Simulation summary

Within r2SCAN, Li2CrOBr5 [Cm] is found to have a net spin moment of 0.11 μB per atom.
Within PBEsol, rhombohedral FeCsF6 [R-3m] (in the unit cell of FrFeF6) is found to have a net spin moment of 0.38 μB per atom.
orthorhombic Co2LaSbAs [Fmm2] was studied in r2SCAN, where its net spin moment equals 0.38 μB per atom.
Pt2CoIn [P4/mmm] (on the lattice of Pt2AuIn) was studied in MS1, where its net spin moment equals 0.49 μB per atom.
Within SOGGA11, trigonal PtNi2 [P-3m1] is found to have a net spin moment of 0.56 μB per atom.
Ta5Co [Cmmm] was studied in r2SCAN+rVV10, where its net spin moment equals 0.14 μB per atom.
Within PBEsol, tetragonal Co2SrGe2 [I4/mmm] (in the unit cell of SrRu2Ge2) is found to have a net spin moment of 0.20 μB per atom.
orthorhombic MnAs2 [Pnnm] was studied in N12-SX, where its net spin moment equals 0.33 μB per atom.
Within PBEsol, rhombohedral Ni3Mn [R-3m] is found to have a net spin moment of 1.16 μB per atom. When Ni3Mn (Cu3Au(L1_2) type, ordered, Pm-3m) is measured, the saturation moment per atom is 1.1 μB (extrapolated to 0 K, highest reported value).
Within LAK, cubic WFePb2O6 [Fm-3m] is found to have a net spin moment of 0.40 μB per atom.
Within AM05, tetragonal InRh2Fe [P4/mmm] (-4.5% [100] uniaxial strain) is found to have a net spin moment of 1.06 μB per atom.
NbAgCo3Ni [R3m] (+1.5% biaxial strain in the (0001) plane) was studied in r2SCAN, where its net spin moment equals 0.71 μB per atom.
Within OFR2, cubic PdMn2Cr [Fm-3m] (remark: doubtful) is found to have a net spin moment of 1.23 μB per atom.
Within vdW-DF-cx, orthorhombic NiCo4 [Immm] is found to have a net spin moment of 1.42 μB per atom.
Within r2SCAN+rVV10, monoclinic Ni2Sr5BaO8 [C2] is found to have a net spin moment of 0.25 μB per atom.
Within r2SCAN, monoclinic NiPt2Co [C2/m] is found to have a net spin moment of 0.83 μB per atom.